Compound  Space group  System  Method  Average nearest-neighbor outward relaxation at the defect site [angstrom]  Maximum host-atom displacement Δr$_{max}$ [angstrom]
tin zirconium niobium sulfide SnZrNb$_{2}$S$_{8}$  P3m1, #156  neutral $\mathrm{V_{S}}$ center (site 3 of 8), 48-atom cell  r2SCAN+D3(BJ)  0.016  0.039
intermetallic Y$_{3}$Cu$_{2}$In$_{3}$  P31m, #157  neutral $\mathrm{In_{Cu}}$ center, 24-atom cell  r2SCAN meta-GGA  0.104  0.144